Compound & Symmetry & Case & Method & Result \\
\hline
rhombohedral As$_2$RbSn$_2$ & R-3m & - & r2SCAN+rVV10 & average surface energy γ$_{avg}$ of the Wulff particle 0.51 J m⁻²; equilibrium crystal shape (ECS) flatness 1.01; elongation of the equilibrium crystal habit 1; Wulff shape sphericity Ψ 0.93; ΔE$_f$ (5 nm particle) -0.238 eV/atom \\
rhombohedral Al$_2$As$_3$GaGeSi & R3m & (11-20) surface plane & r²SCAN & γ$_{surf}$ 0.97 J m⁻² \\
monoclinic B$_4$TaW$_3$ & Pm & (210) surface plane & r²SCAN & ΔE$_{ads}$ of undissociated NH$_3$ at the r²SCAN level -1.47 eV \\
tetragonal IPS$_2$Zn$_4$ & I-42m & (101) surface plane & r²SCAN & γ$_{surf}$ 0.36 J m⁻² \\